Simulation summary

1. ordered W0.25Mo0.75 [Cmmm]: r²SCAN real permittivity ε′ at 633 nm 4.0, imaginary permittivity ε″ at 633 nm 31
2. Cu3InPd12 [P4/mmm]: r²SCAN real permittivity ε′ at 633 nm -12, imaginary permittivity ε″ at 633 nm 18
3. ordered Zr0.125Ti0.875N [Fm-3m]: r²SCAN real permittivity ε′ at 633 nm -9.2, imaginary permittivity ε″ at 633 nm 2.3
4. BaZn13 [Fm-3c]: r²SCAN real permittivity ε′ at 633 nm -8.4, imaginary permittivity ε″ at 633 nm 39
5. Ni4P2Yb [P4_2/mnm]: r²SCAN real permittivity ε′ at 633 nm -3.9, imaginary permittivity ε″ at 633 nm 14
6. Ir7Rh [Fm-3m]: r²SCAN real permittivity ε′ at 633 nm -23, imaginary permittivity ε″ at 633 nm 37
7. Ge2NbTaZr2 [Immm]: r²SCAN real permittivity ε′ at 633 nm 3.9, imaginary permittivity ε″ at 633 nm 23
8. Fe4Pt5Zn [P4/mmm]: r²SCAN real permittivity ε′ at 633 nm 1.3, imaginary permittivity ε″ at 633 nm 26
9. Ga4PdRu3 [Pmmm]: r²SCAN real permittivity ε′ at 633 nm 3.5, imaginary permittivity ε″ at 633 nm 16
10. AlCu2Hf2InPd2 [P-4m2]: r²SCAN real permittivity ε′ at 633 nm -3.6, imaginary permittivity ε″ at 633 nm 14
11. Ba2AgSn [Fm-3m]: r²SCAN real permittivity ε′ at 633 nm 4.9, imaginary permittivity ε″ at 633 nm 13
12. OSc4Y [Cmcm]: r²SCAN real permittivity ε′ at 633 nm -2.0, imaginary permittivity ε″ at 633 nm 16